Computed values

Rb3KNa2P2 (P3m1) was studied in r2SCAN+rVV10, where its magnetic moment equals 0.00 μB per atom. Tl2Hf(BO3)2 (R-3m) was studied in r2SCAN, where its energy above competing phases equals -6 meV/atom. Within r2SCAN, triclinic Sc3B2N4 (P-1) is found to have a bulk modulus of 178 GPa. tetragonal TlK4I5 (I4/m) was studied in r2SCAN+rVV10, where its density equals 3.86 g/cm³, its energy above competing phases equals 4 meV/atom and its cohesive energy equals 2.83 eV/atom. Within r2SCAN+rVV10, trigonal SrGe3Br5 (P-3m1) is found to have a magnetic moment of 0.00 μB per atom. Within r2SCAN+rVV10, monoclinic Fe2CuLiSe4 (Pc) is found to have a largest atomic moment of 3.44 μB, a magnetisation of 0.00 T and a lead of parallel spins over the best other order of -434 meV per magnetic atom. orthorhombic HfMnCsAsS2 (Cmcm) was studied in HSE06, where its formation energy equals -1.25 eV per atom. Within r2SCAN, tetragonal BiPd3 (I4/mmm) is found to have a formation energy of -0.23 eV per atom.